Simulation summary

compound, system, theory, remark, result
heavily aluminum-doped 4H-SiC (P6_3mc) with 0.781% silicon-site substitution (3.8×10²⁰ cm⁻³), "neutral impurity under periodic boundary conditions, hexagonal-layer site surrounded by 4 C, site-symmetry group 3m, cell held at the undoped r2SCAN lattice, without spin-orbit coupling", r²SCAN, "not checked against measurements; another form is close in energy, and other methods may prefer it", "energy shift of the top of the valence band on doping, with the cores of the host atoms lined up 0.058 eV; Bloch character retained by the valence band edge 83 %; aluminum character of the valence band edge 1.4 %; CBM shift upon doping, with host-core alignment 0.017 eV; spectral weight retained by the conduction band edge 99 %; Al contribution to the conduction band minimum 0.2 %"
P63mc ZnO containing 1.2×10²¹ cm⁻³ of Sn_Zn substitutional defects (2.78% of Zn sites), "without spin-orbit coupling, periodic arrangement of neutral dopant atoms, undoped bulk r2SCAN cell dimensions", LAK on r2SCAN geometries, not checked against measurements, "energy shift of the top of the valence band on doping, with the cores of the host atoms lined up -0.011 eV; Bloch character retained by the valence band edge 93 %; tin character of the valence band edge 0.1 %"
crystalline germanium (Fd-3m) with 3.4×10²⁰ cm⁻³ of antimony impurities occupying 0.781% of the lattice sites, "neutral dopants arranged periodically, fixed undoped r2SCAN cell, without spin-orbit interaction, Ec evaluated at L", HSE06 on r2SCAN geometries, not checked against measurements, "energy shift of the top of the valence band on doping, with the cores of the host atoms lined up -0.030 eV; Bloch character retained by the valence band edge 100 %; antimony character of the valence band edge 1.0 %; CBM shift upon doping, with host-core alignment -0.045 eV; spectral weight retained by the conduction band edge 99 %; Sb contribution to the conduction band minimum 1.6 %"
β-Ga2O3 (C2/m) with Br on 2.78% of the O sites (1.6×10²¹ cm⁻³), "periodic array of neutral dopants, site beside 3 Ga (1 of them tetrahedral), at the undoped r2SCAN lattice, no spin-orbit coupling", r²SCAN, not checked against measurements; forms that distort the whole host were lower, "energy shift of the top of the valence band on doping, with the cores of the host atoms lined up 0.090 eV; Bloch character retained by the valence band edge 77 %; bromine character of the valence band edge 12 %; CBM shift upon doping, with host-core alignment -0.007 eV; spectral weight retained by the conduction band edge 96 %; Br contribution to the conduction band minimum 1.2 %"
"cubic SiC (3C, F-43m) with 3.7% of the silicon atoms replaced by aluminum (1.8×10²¹ cm⁻³)", "without spin-orbit coupling, periodic arrangement of neutral dopant atoms, undoped bulk r2SCAN cell dimensions", r²SCAN, not checked against measurements, "energy shift of the top of the valence band on doping, with the cores of the host atoms lined up 0.130 eV; Bloch character retained by the valence band edge 87 %; aluminum character of the valence band edge 3.3 %; CBM shift upon doping, with host-core alignment 0.084 eV; spectral weight retained by the conduction band edge 99 %; Al contribution to the conduction band minimum 1.7 %"
InP (F-43m) with S on 6.25% of the P sites (1.2×10²¹ cm⁻³), "periodic array of neutral dopants, at the undoped r2SCAN+rVV10 lattice, no spin-orbit coupling", r²SCAN, not checked against measurements, "energy shift of the top of the valence band on doping, with the cores of the host atoms lined up -0.122 eV; Bloch character retained by the valence band edge 96 %; sulfur character of the valence band edge 2.4 %; CBM shift upon doping, with host-core alignment -0.194 eV; spectral weight retained by the conduction band edge 96 %; S contribution to the conduction band minimum 3.1 %"
Si3Ge (P-4m2) with a substitutional As concentration of 7.5×10²⁰/cm³ (2.08% of Si lattice sites), "ordered alloy, periodic array of neutral dopants, site beside 2 Si and 2 Ge, at the undoped r2SCAN lattice, site symmetry mm2, no spin-orbit coupling", LAK on r2SCAN geometries, "not checked against measurements; another form is close in energy, and other methods may prefer it", "energy shift of the top of the valence band on doping, with the cores of the host atoms lined up -0.053 eV; Bloch character retained by the valence band edge 99 %; arsenic character of the valence band edge 1.5 %; CBM shift upon doping, with host-core alignment -0.042 eV; spectral weight retained by the conduction band edge 99 %; As contribution to the conduction band minimum 2.2 %"
4H-SiC (P63mc) with Ge on 1.56% of the Si sites (7.6×10²⁰ cm⁻³), "periodic array of neutral dopants, site beside 4 C (hexagonal), at the undoped r2SCAN lattice, site symmetry 3m, no spin-orbit coupling", HSE06 on r2SCAN geometries, "not checked against measurements; another form is close in energy, and other methods may prefer it", "energy shift of the top of the valence band on doping, with the cores of the host atoms lined up 0.004 eV; Bloch character retained by the valence band edge 99 %; germanium character of the valence band edge 0.6 %; CBM shift upon doping, with host-core alignment 0.011 eV; spectral weight retained by the conduction band edge 98 %; Ge contribution to the conduction band minimum 0.9 %"
SnO2 (P42/mnm) with W on 2.08% of the Sn sites (5.7×10²⁰ cm⁻³), "periodic array of neutral dopants, at the undoped r2SCAN lattice, no spin-orbit coupling", TASK on r2SCAN geometries, "not checked against measurements; dopant states pin the Fermi level, so the carrier count is an estimate", "energy shift of the top of the valence band on doping, with the cores of the host atoms lined up -0.023 eV; Bloch character retained by the valence band edge 98 %; tungsten character of the valence band edge 0.0 %; difference in valence band edge energy between spin channels (minority minus majority) -0.002 eV; CBM shift upon doping, with host-core alignment 0.028 eV; spectral weight retained by the conduction band edge 98 %"
"Nb-doped InGaZnO4 (R3m, 6.25% of Zn sites, 7.7×10²⁰ cm⁻³)", "Ga and Zn ordered into separate layers, periodic impurities in the neutral charge state, lattice vectors from r2SCAN before doping, SOC off", r²SCAN, "not checked against measurements; dopant states pin the Fermi level, so the carrier count is an estimate", "energy shift of the top of the valence band on doping, with the cores of the host atoms lined up -0.085 eV; Bloch character retained by the valence band edge 80 %; niobium character of the valence band edge 0.2 %; difference in valence band edge energy between spin channels (minority minus majority) 0.002 eV; CBM shift upon doping, with host-core alignment -0.020 eV; spectral weight retained by the conduction band edge 99 %"
2H-WS2 (P63/mmc) with 6.25% of the S atoms replaced by P (2.3×10²¹ cm⁻³), "layered bulk, neutral dopants in a periodic supercell, undoped r2SCAN+rVV10 lattice parameters, without SOC", r2SCAN on r2SCAN+rVV10 geometries, not checked against measurements, "energy shift of the top of the valence band on doping, with the cores of the host atoms lined up 0.273 eV; Bloch character retained by the valence band edge 88 %; phosphorus character of the valence band edge 9.9 %; CBM shift upon doping, with host-core alignment 0.062 eV; spectral weight retained by the conduction band edge 94 %; P contribution to the conduction band minimum 0.7 %"
SiGe (F-43m) with P on 1.56% of the Si sites (3.7×10²⁰ cm⁻³), "ordered alloy, periodic array of neutral dopants, at the undoped r2SCAN lattice, no spin-orbit coupling", LAK on r2SCAN geometries, not checked against measurements, "energy shift of the top of the valence band on doping, with the cores of the host atoms lined up -0.027 eV; Bloch character retained by the valence band edge 99 %; phosphorus character of the valence band edge 0.6 %; CBM shift upon doping, with host-core alignment -0.041 eV; spectral weight retained by the conduction band edge 96 %; P contribution to the conduction band minimum 3.5 %"
P-4m2 phase of Si3Ge in which gallium substitutes for 4.17% of the silicon atoms (1.5×10²¹ dopants per cm³), "ordered alloy, periodic array of neutral dopants, site beside 2 Si and 2 Ge, at the undoped r2SCAN lattice, site symmetry mm2, no spin-orbit coupling", HSE06 on r2SCAN geometries, "not checked against measurements; another form is close in energy, and other methods may prefer it", "energy shift of the top of the valence band on doping, with the cores of the host atoms lined up 0.210 eV; Bloch character retained by the valence band edge 94 %; gallium character of the valence band edge 6.6 %; CBM shift upon doping, with host-core alignment 0.089 eV; spectral weight retained by the conduction band edge 99 %; Ga contribution to the conduction band minimum 2.7 %"
"GaAs:Ge (F-43m, N_Ge = 3.4×10²⁰ cm⁻³, 1.56% of As sites)", "without spin-orbit coupling, periodic arrangement of neutral dopant atoms, undoped bulk r2SCAN cell dimensions", TASK on r2SCAN geometries, not checked against measurements, "energy shift of the top of the valence band on doping, with the cores of the host atoms lined up 0.088 eV; Bloch character retained by the valence band edge 92 %; germanium character of the valence band edge 4.9 %; CBM shift upon doping, with host-core alignment 0.036 eV; spectral weight retained by the conduction band edge 98 %; Ge contribution to the conduction band minimum 0.4 %"
"SiGe:Al (F-43m, N_Al = 2.2×10²⁰ cm⁻³, 0.926% of Si sites)", "ordered alloy, neutral dopants in a periodic supercell, undoped r2SCAN lattice parameters, without SOC", LAK on r2SCAN geometries, not checked against measurements, "energy shift of the top of the valence band on doping, with the cores of the host atoms lined up 0.042 eV; Bloch character retained by the valence band edge 97 %; aluminum character of the valence band edge 0.9 %; CBM shift upon doping, with host-core alignment 0.017 eV; spectral weight retained by the conduction band edge 99 %; Al contribution to the conduction band minimum 0.2 %"
crystalline silicon (Fd-3m) with 2.3×10²⁰ cm⁻³ of gallium impurities occupying 0.463% of the lattice sites, "without spin-orbit coupling, periodic arrangement of neutral dopant atoms, undoped bulk r2SCAN cell dimensions", r²SCAN, not checked against measurements, "energy shift of the top of the valence band on doping, with the cores of the host atoms lined up 0.053 eV; Bloch character retained by the valence band edge 95 %; gallium character of the valence band edge 2.6 %; CBM shift upon doping, with host-core alignment 0.018 eV; spectral weight retained by the conduction band edge 99 %; Ga contribution to the conduction band minimum 0.4 %"
ZnO (P63mc) with F on 1.39% of the O sites (5.9×10²⁰ cm⁻³), "periodic array of neutral dopants, at the undoped r2SCAN lattice, no spin-orbit coupling", TASK on r2SCAN geometries, not checked against measurements, "energy shift of the top of the valence band on doping, with the cores of the host atoms lined up -0.015 eV; Bloch character retained by the valence band edge 97 %; fluorine character of the valence band edge 0.0 %; CBM shift upon doping, with host-core alignment -0.059 eV; spectral weight retained by the conduction band edge 99 %; F contribution to the conduction band minimum 0.3 %"
"SiGe:Bi (F-43m, N_Bi = 7.3×10²⁰ cm⁻³, 3.12% of Ge sites)", "ordered alloy, neutral dopants in a periodic supercell, undoped r2SCAN lattice parameters, without SOC", LAK on r2SCAN geometries, not checked against measurements, "energy shift of the top of the valence band on doping, with the cores of the host atoms lined up -0.027 eV; Bloch character retained by the valence band edge 99 %; bismuth character of the valence band edge 2.5 %; CBM shift upon doping, with host-core alignment -0.090 eV; spectral weight retained by the conduction band edge 86 %; Bi contribution to the conduction band minimum 6.8 %"
SnO2 (P42/mnm) with F on 1.56% of the O sites (8.6×10²⁰ cm⁻³), "periodic array of neutral dopants, at the undoped r2SCAN lattice, no spin-orbit coupling", TASK on r2SCAN geometries, not checked against measurements, "energy shift of the top of the valence band on doping, with the cores of the host atoms lined up -0.032 eV; Bloch character retained by the valence band edge 97 %; fluorine character of the valence band edge 0.1 %; CBM shift upon doping, with host-core alignment -0.091 eV; spectral weight retained by the conduction band edge 99 %; F contribution to the conduction band minimum 0.4 %"
2H-MoS2 (P63/mmc) with V on 4.17% of the Mo sites (7.7×10²⁰ cm⁻³), "bulk layered crystal, periodic array of neutral dopants, at the undoped r2SCAN+rVV10 lattice, no spin-orbit coupling", r2SCAN on r2SCAN+rVV10 geometries, not checked against measurements, "energy shift of the top of the valence band on doping, with the cores of the host atoms lined up 0.086 eV; Bloch character retained by the valence band edge 97 %; vanadium character of the valence band edge 5.5 %; CBM shift upon doping, with host-core alignment 0.040 eV; spectral weight retained by the conduction band edge 98 %; V contribution to the conduction band minimum 0.9 %"
"GaAs:Te (F-43m, N_Te = 8.1×10²⁰ cm⁻³, 3.7% of As sites)", "without spin-orbit coupling, periodic arrangement of neutral dopant atoms, undoped bulk r2SCAN cell dimensions", r²SCAN, not checked against measurements, "energy shift of the top of the valence band on doping, with the cores of the host atoms lined up -0.062 eV; Bloch character retained by the valence band edge 99 %; tellurium character of the valence band edge 3.2 %; CBM shift upon doping, with host-core alignment -0.027 eV; spectral weight retained by the conduction band edge 98 %; Te contribution to the conduction band minimum 0.9 %"
"SnO2:H (P42/mnm, 1.56% of O sites, [H] = 8.6×10²⁰ cm⁻³)", "without spin-orbit coupling, periodic arrangement of neutral dopant atoms, undoped bulk r2SCAN cell dimensions", LAK on r2SCAN geometries, not checked against measurements, "energy shift of the top of the valence band on doping, with the cores of the host atoms lined up -0.032 eV; Bloch character retained by the valence band edge 96 %; hydrogen character of the valence band edge 0.0 %; CBM shift upon doping, with host-core alignment 0.146 eV; spectral weight retained by the conduction band edge 96 %; H contribution to the conduction band minimum 1.4 %"
monoclinic β-Ga2O3 (C2/m) with 2.78% of the O atoms replaced by F (1.6×10²¹ cm⁻³), "dopants: neutral and periodic, site neighbors: 3 Ga (1 tetrahedral), lattice: undoped r2SCAN, site symmetry: m, SOC: off", LAK on r2SCAN geometries, "not checked against measurements; another form is close in energy, and other methods may prefer it", "energy shift of the top of the valence band on doping, with the cores of the host atoms lined up -0.047 eV; Bloch character retained by the valence band edge 93 %; fluorine character of the valence band edge 0.1 %; CBM shift upon doping, with host-core alignment -0.138 eV; spectral weight retained by the conduction band edge 99 %; F contribution to the conduction band minimum 0.8 %"
"Sb-doped InGaZnO4 (R3m, 6.25% of Zn sites, 7.7×10²⁰ cm⁻³)", "Ga and Zn ordered into separate layers, periodic C1h impurity centers in the neutral charge state, lattice vectors from r2SCAN before doping, SOC off", TASK on r2SCAN geometries, not checked against measurements, "energy shift of the top of the valence band on doping, with the cores of the host atoms lined up -0.068 eV; Bloch character retained by the valence band edge 86 %; antimony character of the valence band edge 0.1 %; CBM shift upon doping, with host-core alignment 0.207 eV; spectral weight retained by the conduction band edge 79 %; Sb contribution to the conduction band minimum 6.1 %"